{"compound": "amorphous Si3N4 with 4.3×10¹⁴ cm⁻² NH2 and 4.3×10¹⁴ cm⁻² NH", "system": "isopropoxodimethylaluminium adsorbed, 1.16 nm² surface unit cell", "method": "r2SCAN+rVV10", "remark": "one patch of a glass that a learned potential made; the slab has a lower form", "nearest-neighbor distance from the molecule's Al to surface N [Å]": 2.02, "nearest-neighbor distance from the molecule's O to surface H [Å]": 2.04, "adsorption-induced elongation of the molecule's longest-stretched Al-O bond [%]": 4, "net molecular charge in the adsorbed state (Bader partitioning) [e]": 0.00}